At the DFT (r2SCAN) level, the Cl–Sr complex (Cl_O–Sr_Zr) in monoclinic zirconia (space group No. 14) (charge +3, on the O site with 3 Zr at 2.05 to 2.16 Å) shows a QTAIM charge of a single Zr atom 3.4 Å away from the defect centre of 2.62 e, a QTAIM charge of a single Zr atom 3.5 Å away from the defect centre of 2.62 e, a QTAIM charge of a single Zr atom 3.8 Å away from the defect centre of 2.62 e, an average net Bader charge of 2 oxygen atoms at a distance of 3.9 Å from the defect centre of -1.17 e, a QTAIM charge of a single O atom 4.7 Å away from the defect centre of -1.34 e and a QTAIM charge of a single O atom 5.7 Å away from the defect centre of -1.33 e.
According to r2SCAN+rVV10, lone zirconium atom on a free-standing one-layer GaSe membrane with one missing Se atom in the top face (where it lands from below) has a Bader charge of Zr of 1.21 e, a Hirshfeld spin moment of Zr of 1.74 μ_B, a net magnetic moment (spin) of 2 μ_B and a minimum Zr–Se separation of 2.63 Å.
At the DFT (r2SCAN) level, the C–Zr complex (C_O–Zr_Ga) in monoclinic gallium oxide (charge -1, on the Ga site with 6 O at 1.94 to 2.08 Å and the O site with 4 Ga at 1.87 to 2.08 Å, atom: Zr with 5 O at 2.02 to 2.30 Å and 1 C at 2.10 Å, part of the defect) shows a ground-state Bader charge of Zr of 2.52 e.
At the r2SCAN on r2SCAN+rVV10 geometries level, a Zr atom (bonded to 4 N, and to F of the surface) of intact adsorbed Zr(NMe2)4 on F-covered α-cristobalite SiO2(101) (F coverage = 4.9 nm⁻²) (coverage 0.61 per nm²) (remark: at best metastable, as a reacted form is lower) shows a ground-state Bader charge of Zr of 2.37 e, a net Bader charge of the core-ionized zirconium atom, core-hole charge included of 2.28 e and a Bader electrons gained by the adsorbate upon core-hole creation (overestimates the charge transfer) of 0.10.
According to DFT (r2SCAN), decohesion at a (111) layer of zirconium atoms substituting for cobalt in cobalt disilicide (space group No. 225) (fluorite-type structure, 2.05 Zr per nm² or 1 per 4 primitive cells of the plane, neutral cell, cut between atomic planes 1.53 Å apart, with Si outermost on both sides, with Zr on the relaxed surface after cleaving) has a Bader charge on Zr of 1.42 e, a nearest Zr–Si separation of 2.647 Å and a vertical position of Zr with respect to the outermost host atom (positive outward) of -0.20 Å.
At the DFT (r2SCAN) level, Ge on La's site next to Zr on La's site in hexagonal La2O3 (space group P-3m1) (charge +2, atom: Zr with 6 O at 2.10 to 2.20 Å, part of the defect) shows a ground-state Bader charge of Zr of 2.62 e.
According to DFT (r2SCAN), the vacancy–H complex (V_O–H_i) in zircon (ZrSiO4) (charge +1, atom: Zr with 7 O at 2.04 to 2.28 Å and 1 H at 2.34 Å, 2.3 Å from the defect) (remark: the H fills the vacancy) has a ground-state Bader charge of Zr of 2.70 e and a Bader charge difference Δq of Zr (defective minus pristine crystal) of -0.05 e.